Calculated properties

With PBEsol, we obtain for Er on Ga's site in zinc-blende GaAs (space group F-43m) (neutral) (remark: from a small supercell, whose images affect the defect strongly) a diagonal element of the isotropic on-site force-constant matrix of Er of 10.3 eV/Å².
Calculations on Er on In's site in zinc-blende InAs (space group F-43m) (neutral) with PBEsol (remark: the host's gap nearly or wholly closes in this functional) yield a diagonal element of the isotropic on-site force-constant matrix of Er of 9.1 eV/Å².